First-principles data

HSE06 gives triclinic Ho12Si5S28 (space group #1) (remark: 4f moments left out) a magnetic moment of 0.00 μB per atom.

r²SCAN gives monoclinic Sc4Al2O9 (space group #14) a magnetic moment of 0.00 μB per atom.

r2SCANh gives monoclinic Ga24HfSi5O48 (space group #10) a magnetic moment of 0.00 μB per atom.

r2SCAN+rVV10 gives orthorhombic Ba2CuO3 (space group #71) a magnetic moment of 0.00 μB per atom.

HSE06+D3 gives tetragonal CuCd2GaTe4 (space group #121) a magnetic moment of 0.00 μB per atom.

r²SCAN predicts that cubic CaGeF6 (space group #225) has a magnetic moment of 0.00 μB per atom.

HSE06 predicts that MgNb2O6 (space group P42/mnm) has a magnetic moment of 0.00 μB per atom.

r2SCAN+rVV10 predicts that CdZn2Te3 (space group Cc) has a magnetic moment of 0.00 μB per atom.

r²SCAN gives tetragonal Cr3Ni12Zn (space group #123) a magnetic moment of 0.31 μB per atom.

B3LYP predicts that Si28C3N (space group I-43m) has a magnetic moment of 0.00 μB per atom.

r²SCAN predicts that monoclinic Y13Mg2 (space group #12) has a magnetic moment of 0.00 μB per atom.

HSE06 gives rhombohedral CdTi(BO3)2 (space group #148) a magnetic moment of 0.00 μB per atom.

r²SCAN gives trigonal NaSr2Ta3O9 (space group #164) a magnetic moment of 0.00 μB per atom.

r²SCAN gives monoclinic La2IrGe (space group #11) a magnetic moment of 0.00 μB per atom.

r2SCANh predicts that CuAu-ordered In0.5Ga0.5Sb has a magnetic moment of 0.00 μB per atom.

r²SCAN predicts that tetragonal HfPt8 (space group #139) has a magnetic moment of 0.00 μB per atom.

PBEsol gives Co2Ni13 (space group P-1) a magnetic moment of 0.76 μB per atom.

r2SCAN+rVV10 gives orthorhombic Ag2SiTe2Se (space group #44) a magnetic moment of 0.00 μB per atom.

r2SCAN+rVV10 gives hexagonal CaZrNi2As2 (space group #194) a magnetic moment of 0.00 μB per atom.

PBEsol predicts that tetragonal Sm8RhPd7Sb16 (space group #119) (remark: 4f moments left out) has a magnetic moment of 0.00 μB per atom.

r²SCAN predicts that BaCuScS3 (space group Cmcm) has a magnetic moment of 0.00 μB per atom.

PBEsol gives cubic CuSn2 (space group #225) a magnetic moment of 0.00 μB per atom.

r²SCAN predicts that tetragonal ordered SrCd0.5Zn0.5S2 (space group #121) has a magnetic moment of 0.00 μB per atom.

r²SCAN predicts that NiCoCr4S8 (space group F-43m) has a magnetic moment of 0.50 μB per atom.